Simulation summary

formula, case, theory, remark, transition level above valence band of amorphous Si2N2O (+1/-1) [eV], transition level below conduction band of amorphous Si2N2O (+1/-1) [eV]
Si2N2O/Si(001) interface with a nearby nitrogen vacancy, "4.6 Å deep in the a-Si2N2O layer measured from interface 2, bonded to 3 Si", HSE06, one site in one model; one charge is only metastable; this method missed its lab check, 2.99, 2.02